First-principles data

When BaBiBS4 (C2/m) is calculated with r2SCAN (remark: has imaginary modes), the most imaginary phonon frequency is -34 cm-1, the highest phonon frequency is 919 cm-1 and the highest longitudinal phonon frequency at gamma is 916 cm-1.
We ran r2SCAN+U and HSE06 on SnVO5P (P-1, triclinic) and found that its static dielectric constant is 21.9.
We ran r2SCAN+SOC on holes in Mo4SrBa3O16 (P1, triclinic) (remark: The holes are so heavy that they may hop rather than move in bands, which the calculation assumes) and found that its Seebeck coefficient at 600 K (doping 1e+18 per cm³) is 812 μV/K, its Seebeck coefficient at 600 K (doping 1e+19 per cm³) is 614 μV/K, its Seebeck coefficient at 600 K (doping 1e+20 per cm³) is 415 μV/K and its Seebeck coefficient at 600 K (doping 1e+21 per cm³) is 218 μV/K.
We ran r2SCAN+U on Co4ZnO8 (C2/m, monoclinic) (T = 300 K) and found that its lattice thermal conductivity is 10 W/(m K), its isotopically pure lattice thermal conductivity is 10 W/(m K), its lattice thermal conductivity in 100 nm grains is 8.2 W/(m K), its lattice thermal diffusivity is 3.5 mm²/s, its isochoric heat capacity is 2.85 MJ/(m³ K) and its heat capacity weighted anharmonic linewidth percent of frequency is 1.6.
When melilite-type Be2LiNa2F7 is calculated with r2SCAN, the static dielectric constant is 6.4.
We ran HSE06+SOC on holes in Ba3Te2Se (P-3m1, trigonal) and found that its highest power factor over relaxation time (300 K) is 4.9 ×10¹⁰ W/(m K² s), its highest power factor over relaxation time (600 K) is 13 ×10¹⁰ W/(m K² s) and its highest power factor over relaxation time (900 K) is 25 ×10¹⁰ W/(m K² s).
When Ru7Mo (P-6m2, hexagonal) is calculated with r2SCAN, the mean linear thermal expansion (100 K) is 3.6 ppm/K, the mean linear thermal expansion (200 K) is 5.7 ppm/K, the mean linear thermal expansion (300 K) is 6.2 ppm/K, the mean linear thermal expansion (400 K) is 6.5 ppm/K, the mean linear thermal expansion (500 K) is 6.6 ppm/K and the mean linear thermal expansion (700 K) is 6.7 ppm/K.
We ran r2SCAN on Y2O(CN2)2 (C2/c) (at 300 K) and found that its cubic forces at classical thermal displacements percent of harmonic is 15, its four phonon percent of heat carrying phonons scattering is 6 and its tunnelling percent of conductivity is 8.
We ran r2SCAN+SOC on HoSe2 (P4/nmm, tetragonal) (remark: The undoped crystal's own electrons and holes change the coefficient by 10 μV/K or more up to 10²⁰ per cm³ at 300 K, up to 10²¹ at 600 K and up to 10²¹ at 900 K, and the second set's often at heavier doping and lower temperature too. Those values hang on the overlap, and on giving electrons and holes the same relaxation time. r2SCAN can close a real gap) and found that its undoped Seebeck coefficient with scattering by density of states (300 K) is 1 μV/K, its undoped Seebeck coefficient with scattering by density of states (600 K) is 4 μV/K and its undoped Seebeck coefficient with scattering by density of states (900 K) is 6 μV/K.
We ran r2SCAN+SOC on electrons in ScTl3F6 (Fm-3m, cubic) and found that its Seebeck coefficient at 600 K (doping 1e+18 per cm³) is -691 μV/K, its Seebeck coefficient at 600 K (doping 1e+19 per cm³) is -493 μV/K, its Seebeck coefficient at 600 K (doping 1e+20 per cm³) is -296 μV/K and its Seebeck coefficient at 600 K (doping 1e+21 per cm³) is -112 μV/K.
We ran r2SCAN on Sn2Ni2NbSc (R3m, rhombohedral) and found that its elastic constant (C11) is 232 GPa, its elastic constant (C12) is 79.1 GPa, its elastic constant (C13) is 79.6 GPa, its elastic constant (C33) is 220 GPa, its elastic constant (C44) is 82.3 GPa and its elastic constant (C14) is 6.7 GPa.
We ran r2SCAN on MgNa2GeO4 (Pc, monoclinic) (T = 300 K) and found that its median free path (heat carriers) is 54 nm, its median speed (heat carriers) is 3.2 km/s and its median lifetime (heat carriers) is 14 ps.
We ran r2SCAN+rVV10 on RuC4O4F6 (P-1, triclinic) and found that its mean on site force constant (Ru) is 449 N/m, its mean on site force constant (C) is 849 N/m, its mean on site force constant (O) is 452 N/m and its mean on site force constant (F) is 285 N/m.
When CrAlCa2O5 (Ima2, orthorhombic) (T = 300 K) is calculated with r2SCAN+U, the cubic forces at classical thermal displacements percent of harmonic is 14, the four phonon percent of heat carrying phonons scattering is 12 and the tunnelling percent of conductivity is 13.
When PdCoCuO4 (Imma, orthorhombic) (T = 600 K) is calculated with r2SCAN+U, the frequency below which heat is carried in 100 nm grains (50%) is 88 cm-1 and the frequency below which heat is carried in 100 nm grains (90%) is 308 cm-1.
We ran r2SCAN on Sn7Ir5 (I4mm, tetragonal) (T = 300 K) and found that its frequency below which heat is carried (50%) is 39 cm-1 and its frequency below which heat is carried (90%) is 99 cm-1.